Computed values

compound; system; method; remark; result
chlorinated (-111)-oriented slab of monoclinic HfO₂ with 9.2 × 10¹⁴ chlorine atoms per cm²; reaction Hf(OH)2* + 2 Cl* → Hf vacancy + HfCl2(OH)2(g) at a top Hf atom (originally bonded to 4 O and 3 Cl), 1.31 nm² surface cell; r²SCAN+rVV10; "not checked against measurements; a state may be metastable; includes the strain of a crowded layer; may include a rearrangement of the surface"; desorption energy of the etch product 3.38 eV
free-standing ZrO₂ slab (parent phase: tetragonal P42/nmc, orientation: (101), cation layers: 6); indexed on a 3.6 × 3.6 × 5.2 Å cell, with 2 H2O taken up on each face, doped with 2 La for Zr and 1 O vacancy per 45 Å² cell, dopants in the second cation layer; LDA on r²SCAN+rVV10 geometries; "not checked against measurements; includes a lasting rearrangement of the host; sensitive to the arrangement of H"; change on doping in the vacuum-level step (face near the dopants minus far face) -0.58 eV